First-principles data

Crystal, Space group, Case, Method, Remark, Result
MgPt4PdSb, P4/mmm, "neutral Pd-on-Mg antisite (Pd_Mg), 28 atoms/cell", r2SCAN, -, mean radial shift ⟨Δr⟩ of the defect's first neighbours (negative if inward) -0.010 Å; maximum atomic displacement in the host lattice 0.015 Å
ordered Bi2S0.5Se0.5Te2, Cm, -, PET-MAD-S 1.6 (machine-learned potential), doubtful: it includes the strain energy of another functional's geometry, formation energy per atom -0.31 eV atom⁻¹
ordered CdSe0.5Te0.5, P4/nmm, "(100) slab, 8.3 Å thick film", PET-MAD-S 1.6 (machine-learned potential), -, surface energy per unit area 0.13 J/m²
TiAu2Zn2, Cmcm, "(001) surface, 6.5 Å film", r2SCAN+SOC, -, calculated E_g 0.00 eV